At the DFT-r2SCAN level, interstitial O near the interface of amorphous Al2O3 on bixbyite In2O3(001) (2.7 Å into the amorphous Al2O3 from interface 2, bonded to 1 Al + 1 In + 1 O at charge +2, bonded to 3 Al at charge -2) (remark: one site in one model; one charge is only metastable; the defect moves or rebonds away from this site; its depth differs with its charge; the same calculation in HSE06 missed its lab check) shows a 0/-1 ionization level above the VBM of bixbyite In2O3 of 1.85 eV.